α-aluminum oxide, substitutional C impurity at the Al site, neutral, off-center C, 1 unpaired electron, defect concentration 1×10²⁰ cm⁻³, directionally averaged by r2SCAN + T-matrix and Boltzmann transport (remark: this method missed its lab check; leaves out scattering by the defect's spin or reorientation) → κL reduction at 300 K 16 %, Δ(1/κ) at 300 K 4.8 m K/kW
cubic diamond (carbon), Co interstitial defect, q = -1, n_def = 1 × 10²⁰ cm⁻³, no scattering by free carriers by HSE06 (partly with r2SCAN force constants) + T-matrix and Boltzmann transport (remark: the same calculation in r2SCAN missed its lab check on dopants that give free carriers; from a small supercell, whose images affect the defect strongly) → κL reduction at 300 K 83 %, Δ(1/κ) at 300 K 1.9 m K/kW